Crystal  System  Method  Remark  ΔE$_{f}$ [eV/atom]
InSb3Te6  sheet  BLYP  doubtful: it includes the strain energy of another functional's geometry  -0.07